methylated amorphous SiO2 (a model of SiOCH), with 2.8 Si-CH3 and 1.4 OH per nm², H2O adsorbed on a full inhibitor layer of bis(dimethylamino)dimethylsilane (bound by SiMe2(NMe2)2 + H* → SiC4H12N* + C2H7N; 0.7 per nm²), 1.45 nm² cell, gas at 10 Pa by transition-state theory on optB88-vdW//r2SCAN+rVV10 (remark: r2SCAN+rVV10 missed its lab check on layers' densities and losses; one patch of a glass that a learned potential made; the slab may have a lower form) -> log10 of the equilibrium fractional coverage by the intact molecule at 250 °C, ignoring reactions -7.7
amorphous HfO2 with 6.7 OH/nm², tetrakis(dimethylamido)hafnium adsorbed on a full inhibitor layer of benzenethiol (bound by PhSH + OH* → C6H5S* + H2O; 4.2 per nm²), 1.19 nm² periodic slab model by rev-vdW-DF2//r2SCAN+rVV10 (remark: not checked against measurements; one patch of a glass that a learned potential made) -> energy of molecular adsorption, with negative values meaning bound -0.69 eV
hydroxylated hexagonal La2O3(0001) (10.0 OH/nm²), O atom (in CH3O3S; bonded to S, and to 2 La of the surface; accepting an H bond from O) of the adsorbed product of the step OH* + MeSO3H → O3SMe* + H2O, adsorbate coverage of 0.83 per nm² by HSE06 ΔSCF on r2SCAN+rVV10 geometries (remark: not checked against measurements; one of several forms of this termination; the surface is metastable, as it has a lower form; the product may have lower forms; a little less sure, as it converged slowly) -> core-level shift (CLS) of O 1s with respect to O bound to S in the free methanesulfonic acid molecule -2.27 eV
gas-phase reaction (CH3)3CNH2 → CH3C(CH3)NH2 + CH3 by ωB97M(2)//PBE0-D3(BJ) -> ΔH_298K of reaction 349.3 kJ/mol
one K atom on a perfect, vacancy-free 1T-SnS2 ML sheet (freestanding), adsorption geometry, 48-atom sheet under periodic boundary conditions by r2SCAN+rVV10 (remark: the spin state depends on the k-mesh) -> highest occupied level relative to vacuum on the atom side -4.05 eV, LUMO level, with the atom-side vacuum level as zero -3.95 eV
gaseous Al(NMe3), name: (trimethylamine)aluminium by ωB97X-D3(BJ) -> d(Al–N) 2.230 Å
bare Mo(110), surface Mo atom (bonded to 10 Mo, and to O and C of the adsorbate; 0.1 Å above the adsorbate-free surface's top heavy atom; one of 3 alike) beside intact adsorbed W(CO)6, coverage 0.89 per nm² by r2SCAN+rVV10 (remark: partly dissociated, with a bond stretched by over 18%) -> minimum Mo–Mo bond length 2.65 Å, longest Mo–Mo bond length 3.30 Å, surface–adsorbate Mo–O bond length 2.12 Å, surface–adsorbate Mo–C bond length 2.30 Å
gaseous FeCp(OH), name: (cyclopentadienyl)(hydroxo)iron by binary-encounter-Bethe (BEB) theory on Hartree-Fock orbitals with an ωB97M-V threshold (remark: not checked against measurements; its ionization threshold is unsure; Hartree-Fock's electronic state may differ from DFT's) -> σ_ion (total, electron impact, 70 eV) 15.1 Å², σ_ion (total, electron impact, 100 eV) 15.1 Å², σ_ion (total, electron impact, 200 eV) 12.5 Å², σ_ion (total, electron impact, 500 eV) 7.66 Å², σ_ion (total, electron impact, 1000 eV) 4.75 Å²
Ru_Ni in NiSi(010) (Ni/Si-terminated, site depth 5.0 Å), cell edges b₀ < a₀ < c₀ by r2SCAN+rVV10 on rescaled rev-vdW-DF2 geometries (remark: the same calculation in rev-vdW-DF2 missed its lab check on pure metals) -> energy to replace one nickel atom with ruthenium, using solid ruthenium and ferromagnetic solid nickel as reservoirs 0.06 eV
Mo-site-doped 2H-MoS2 (P63/mmc) with an atomic ratio Ta/(Mo + Ta) of 4.17% (7.7×10²⁰ cm⁻³), neutral dopants periodically arranged in the layered bulk, cell fixed to the undoped r2SCAN+rVV10 one, spin-orbit interaction omitted by TASK on r2SCAN+rVV10 geometries (remark: the same calculation in HSE06 missed its lab check) -> conductivity effective mass of the undoped host with an equal hole concentration in jellium 0.824 m_0, unscreened plasmon energy of the undoped host at matched hole density in a homogeneous neutralizing background 1.13 eV
pseudomorphic Au on 1L-WSe2, 3-layer film by r2SCAN+rVV10 -> work function (WF) 4.83 eV, shortest adlayer–Se(substrate) interatomic distance, first adlayer 2.59 Å, Bader charge per atom in the first layer -0.03 e, magnitude of the Hirshfeld spin population N↑ − N↓ per atom in the top layer 0.00 Bohr magnetons, top-layer εd relative to EF -3.28 eV
W(110)/a-HfO2/W(110) stack with 6.2 extra O atoms per nm², O atom (bonded to 3 W at 2.09 to 2.15 Å and 1 Hf at 2.25 Å; 1.4 Å outside the electrode's outer plane) in a stack by LAK ΔSCF on r2SCAN geometries (remark: atoms' shifts narrowly missed their lab check; one small model of the interface; the stack has a lower, rebuilt form; the shift's zero is unsure by a few tenths of an eV) -> ΔBE(O 1s) vs. the mean in amorphous HfO2 at 3–5.5 Å from the metal -0.05 eV